Co2ZnSbO6 [P1, triclinic] by r²SCAN+U → net spin moment 0.0 μB/atom